Simulation summary

## methylated amorphous SiO2 (a model of SiOCH), with 2.8 Si-CH3 and 1.4 OH per nm², carrying the product of O-H* + Mo(PhEt)2 → O-Mo(PhEt)(PhEt·H)*, reaction Mo(PhEt)(PhEt·H)* + H2 → Mo(PhEt·H)(H2)* + PhEt (with the co-reactant's H-H bond parted), 1.45 nm² cell, gas at 10 Pa
transition-state theory on rev-vdW-DF2//r2SCAN+rVV10 results
remark: not checked against measurements; a lower path may exist; an approximate top, which may be no true saddle; its electronic state is in doubt; one patch of a glass that a learned potential made; the precursor's own reaction is doubtful; the slab may have a lower form; with estimated vibrations
log10(r_net / s⁻¹) per site at 150 °C, competing reactions neglected: -13.3
log10(r_net / s⁻¹) per site at 250 °C, competing reactions neglected: -10.2
log10(r_net / s⁻¹) per site at 350 °C, competing reactions neglected: -8.1
log10(r_net / s⁻¹) per site at 450 °C, competing reactions neglected: -6.6

## clean TiN(100) surface, reaction Ru(tmm)(CO)3 → Ru(tmm)(CO)2* + CO* (Ru(tmm)(CO)3 = tricarbonyl(trimethylenemethane)ruthenium) at a full inhibitor layer of phenylphosphonic acid (bound by PhPO3H2 → PC6H6O3* + ½ H2; 4.5 per nm²), 1.78 nm² cell, gas at 10 Pa
transition-state theory on rev-vdW-DF2//r2SCAN+rVV10 results
remark: not checked against measurements; from a constrained structure, not a true saddle; its electronic state is in doubt; the final products' energy is unknown; with estimated vibrations
log10(r_net / s⁻¹) per site at 150 °C, competing reactions neglected: -53.4
log10(r_net / s⁻¹) per site at 250 °C, competing reactions neglected: -43.6
log10(r_net / s⁻¹) per site at 350 °C, competing reactions neglected: -37.0

## amorphous MoO3 with 4.1 OH per nm² (a model of molybdenum's native oxide), reaction O-H* + HfCl4 → O-HfCl3* + HCl at a full inhibitor layer of ethanol (bound by EtOH + OH* → C2H5O* + H2O; 3.4 per nm²), 1.46 nm² cell, gas at 10 Pa
transition-state theory on rev-vdW-DF2//r2SCAN+rVV10 results
remark: not checked against measurements; a structure isn't fully relaxed; from a constrained structure, not a true saddle; one patch of a glass that a learned potential made; the separated products may be too high; with estimated vibrations
log10(r_net / s⁻¹) per site at 150 °C, competing reactions neglected: -0.7
log10(r_net / s⁻¹) per site at 250 °C, competing reactions neglected: 2.3
log10(r_net / s⁻¹) per site at 350 °C, competing reactions neglected: 2.5

## Si(100)-(2×1), with one OH and one H on each dimer, and every OH on the same side of the row, reaction O-H* + MoCl5 → O-MoCl4* + HCl, 1.18 nm² cell, gas at 10 Pa
transition-state theory on HSE06-D3(BJ)//r2SCAN+rVV10 results
remark: r2SCAN+rVV10 missed its lab check on sticking probabilities; a lower, reacted state exists; includes a surface proton's move; other bonds change too
log10(r_net / s⁻¹) per site at 150 °C, competing reactions neglected: 4.2
log10(r_net / s⁻¹) per site at 250 °C, competing reactions neglected: 4.1
log10(r_net / s⁻¹) per site at 350 °C, competing reactions neglected: 4.1
log10(r_net / s⁻¹) per site at 450 °C, competing reactions neglected: 4.1

## amorphous HfO2 with 6.7 OH per nm², reaction O-H* + ZrCp(NMe2)3 → O-Zr(C5H5)(NMe2)2* + HNMe2 (ZrCp(NMe2)3 = (cyclopentadienyl)tris(dimethylamido)zirconium) at a full inhibitor layer of butanethiol (bound by BuSH + OH* → C4H9S* + H2O; 3.3 per nm²), less one molecule per cell,, 1.19 nm² cell, gas at 10 Pa
transition-state theory on optB88-vdW//r2SCAN+rVV10 results
remark: not checked against measurements; an unconfirmed saddle; one patch of a glass that a learned potential made; the separated products may be too high; with estimated vibrations
log10(r_net / s⁻¹) per site at 150 °C, competing reactions neglected: 4.1
log10(r_net / s⁻¹) per site at 250 °C, competing reactions neglected: 2.9
log10(r_net / s⁻¹) per site at 350 °C, competing reactions neglected: 1.7

## amorphous Si3N4 with surface densities of 4.3 NH2 and 4.3 NH per nm², reaction [C8H17O3P]H* + MoO2Cl2 → [C8H17O3P]MoO2Cl* + HCl at a full inhibitor layer of octylphosphonic acid (bound by OctPO3H2 + NH2* → PC8H18O3* + NH3; 4.3 per nm²), less one molecule per cell,, 1.16 nm² cell, gas at 10 Pa
transition-state theory on rev-vdW-DF2//r2SCAN+rVV10 results
remark: not checked against measurements; a chelated product may be lower; an unconfirmed saddle; its edge-sharing tetrahedra may be unusually reactive; one patch of a glass that a learned potential made; the reference layer relaxed to a lower form; the separated products may be too high; the slab has a lower form; with estimated vibrations
log10(r_net / s⁻¹) per site at 250 °C, competing reactions neglected: -3.0
log10(r_net / s⁻¹) per site at 400 °C, competing reactions neglected: -2.5
log10(r_net / s⁻¹) per site at 550 °C, competing reactions neglected: -2.2

## bare W(110), reaction MoCp2H2 → MoH(C5H5)2* + H* (MoCp2H2 = bis(cyclopentadienyl)dihydridomolybdenum) at a full inhibitor layer of aniline (bound by aniline → C6H6N* + ½ H2; 2.7 per nm²), less one molecule per cell,, 1.48 nm² cell, gas at 10 Pa
transition-state theory on rev-vdW-DF2//r2SCAN+rVV10 results
remark: not checked against measurements; assumes that the H is carried off; from a constrained structure, not a true saddle; other bonds change too; with estimated vibrations
log10(r_net / s⁻¹) per site at 150 °C, competing reactions neglected: 4.2
log10(r_net / s⁻¹) per site at 250 °C, competing reactions neglected: 4.2
log10(r_net / s⁻¹) per site at 350 °C, competing reactions neglected: 4.1

## pristine Ru(0001), reaction HfCp2Me2 → C12H15Hf* + H* (by C-H scission; HfCp2Me2 = bis(cyclopentadienyl)dimethylhafnium) at a full inhibitor layer of acetic acid (bound by AcOH → C2H3O2* + ½ H2; 7.6 per nm²), 1.57 nm² cell, gas at 10 Pa
transition-state theory on r2SCAN+rVV10 results
remark: not checked against measurements; a surface atom is drawn up, over an unknown barrier; from a constrained structure, not a true saddle; the final products' energy is unknown; the inhibitors move aside, over an unknown barrier; with estimated vibrations
log10(r_net / s⁻¹) per site at 150 °C, competing reactions neglected: -68.3
log10(r_net / s⁻¹) per site at 250 °C, competing reactions neglected: -55.9
log10(r_net / s⁻¹) per site at 350 °C, competing reactions neglected: -47.4

## pristine Cu(111), reaction [C8H18O3P]* + Ru(tmm)(CO)3 → [C8H18O3P]Ru(tmm)(CO)2* + CO (Ru(tmm)(CO)3 = tricarbonyl(trimethylenemethane)ruthenium) at a full inhibitor layer of octylphosphonic acid (bound by OctPO3H2 → PC8H18O3* + ½ H2; 5.4 per nm²), 1.48 nm² cell, gas at 10 Pa
transition-state theory on optB88-vdW//r2SCAN+rVV10 results
remark: not checked against measurements; an inhibitor lifts off the surface, over an unknown barrier; from a constrained structure, not a true saddle; the final products' energy is unknown; with estimated vibrations
log10(r_net / s⁻¹) per site at 150 °C, competing reactions neglected: -74.4
log10(r_net / s⁻¹) per site at 250 °C, competing reactions neglected: -60.4
log10(r_net / s⁻¹) per site at 350 °C, competing reactions neglected: -50.9

## Mo(110)-(2×1)-O (0.5 ML, threefold hollow sites), reaction MoO2Cl2 → MoO2Cl* + Cl* at a full inhibitor layer of (dimethylamino)trimethylsilane (bound by SiMe3(NMe2) → SiC3H9* + C2H6N*; 1.1 per nm²), less one molecule per cell,, 1.82 nm² cell, gas at 10 Pa
transition-state theory on rev-vdW-DF2//r2SCAN+rVV10 results
remark: not checked against measurements; an unconfirmed saddle; the product can fall back, so it assumes a further step that takes 1 s; with estimated vibrations
log10(r_net / s⁻¹) per site at 250 °C, competing reactions neglected: -1.3
log10(r_net / s⁻¹) per site at 400 °C, competing reactions neglected: -1.2
log10(r_net / s⁻¹) per site at 550 °C, competing reactions neglected: -1.7

## hydroxylated monoclinic ZrO2(-111) (4.5 bridging OH per nm²) bearing the product of O-H* + MoO2Br2 → O-MoO2Br* + HBr, reaction MoO2Br* + H2 → (MoO2Br·H2)* (with its H-H bond parted), 1.33 nm² cell, gas at 10 Pa
transition-state theory on optB88-vdW//r2SCAN+rVV10 results
remark: not checked against measurements; a structure isn't fully relaxed; the product can fall back, so it assumes a further step that takes 1 s; with estimated vibrations
log10(r_net / s⁻¹) per site at 150 °C, competing reactions neglected: -18.1
log10(r_net / s⁻¹) per site at 250 °C, competing reactions neglected: -16.8
log10(r_net / s⁻¹) per site at 350 °C, competing reactions neglected: -16.0
log10(r_net / s⁻¹) per site at 450 °C, competing reactions neglected: -15.4

## amorphous Al2O3 with 7.2 OH per nm², reaction Mo(CO)6 → Mo(CO)5* + CO at a full inhibitor layer of octylphosphonic acid (bound by OctPO3H2 → OctPO3H2*; 4.5 per nm²), less one molecule per cell,, 1.11 nm² cell, gas at 10 Pa
transition-state theory on HSE06-D3(BJ)//r2SCAN+rVV10 results
remark: not checked against measurements; a higher saddle may lie on the way; an unconfirmed saddle; one patch of a glass that a learned potential made; the reference layer relaxed to a lower form; the separated products may be too high; the slab has a lower form; with estimated vibrations
log10(r_net / s⁻¹) per site at 150 °C, competing reactions neglected: -24.7
log10(r_net / s⁻¹) per site at 250 °C, competing reactions neglected: -20.0
log10(r_net / s⁻¹) per site at 350 °C, competing reactions neglected: -16.8

## clean NiAl(110) surface, reaction [C4H9S]* + Hf(NMe2)4 → NMe2* + [C4H9S]Hf(NMe2)3 (Hf(NMe2)4 = tetrakis(dimethylamido)hafnium) at a full inhibitor layer of butanethiol (bound by BuSH → C4H9S* + ½ H2; 6.5 per nm²), 0.92 nm² cell, gas at 10 Pa
transition-state theory on r2SCAN+rVV10 results
remark: not checked against measurements; a by-product's leaving isn't counted; a higher saddle may lie on the way; a surface atom is drawn up, over an unknown barrier; an inhibitor lifts off the surface, over an unknown barrier; crowded by its periodic images; from a constrained structure, not a true saddle; includes a rearrangement of the surface; the products lie above the transition state; the separated products may be too high; the top may be a constrained point on the way into the layer; with estimated vibrations
log10(r_net / s⁻¹) per site at 150 °C, competing reactions neglected: -36.4
log10(r_net / s⁻¹) per site at 250 °C, competing reactions neglected: -28.9
log10(r_net / s⁻¹) per site at 350 °C, competing reactions neglected: -24.5

## a-WO3 with 4.1 OH/nm² (W native oxide model), reaction C2H3O2* + H2 → AcOH + H* at a full inhibitor layer of acetic acid (bound by AcOH + OH* → C2H3O2* + H2O; 3.4 per nm²), 1.46 nm² cell, gas at 10 Pa
transition-state theory on r2SCAN+rVV10 results
remark: this method missed its lab check on layers' densities and losses; from a constrained structure, not a true saddle; one patch of a glass that a learned potential made; other bonds change too; the loss may only thin the layer; the reference surface relaxed to a lower form; with estimated vibrations
log10(r_net / s⁻¹) per site at 150 °C, competing reactions neglected: -7.5
log10(r_net / s⁻¹) per site at 250 °C, competing reactions neglected: -5.3
log10(r_net / s⁻¹) per site at 350 °C, competing reactions neglected: -3.8
log10(r_net / s⁻¹) per site at 450 °C, competing reactions neglected: -2.7